Calculated properties

We ran PBEsol on MgZnO2 [P-4m2] (+1.8% shear strain between [110] and [001]) and found that its mean distance to the closest neighbouring atom is 1.969 Å, its minimum first-shell distance around Mg is 1.965 Å and its d_max from Mg to its first coordination shell is 1.984 Å.